crystal, space group, method, mean electron mass [m_e]
double perovskite Cs2NaHoCl6, -, r2SCAN+rVV10, 1.50
Ba1 Na1 O4 P1, "P3m1, trigonal", DFT (r2SCAN), 0.51